First-principles data

DFT-r2SCAN predicts that the Al interstitial in zinc-blende indium monophosphide (F$\bar{4}$3m) (in the lowest form on its migration path) (remark: a rival form or path lies close; this method missed its lab check) has a one third of the trace of the isotropic elastic dipole tensor, Tr(P)/3, in the +1 charge state with the Fermi energy at the valence-band edge (positive if the defect expands the lattice) of 9.8 eV.
DFT-r2SCAN gives Hf replacing Ga in zinc-blende gallium monophosphide (in its lowest form at each charge) (remark: not checked against measurements) a one third of the trace of the isotropic elastic dipole tensor, Tr(P)/3, in the +1 charge state with the Fermi energy at the valence-band edge (positive if the defect expands the lattice) of 7.1 eV.